Within HSE06, a (110) film of La₅AgZn₄ (around 8 angstroms thick, outermost silver swapped out for gold) is found to have a calculated Eg of 0.00 eV.
Within HSE06, tetragonal ordered TiIn₀.₈Ga₀.₂ (space group P4/mmm) is found to have a calculated Eg of 0.00 eV.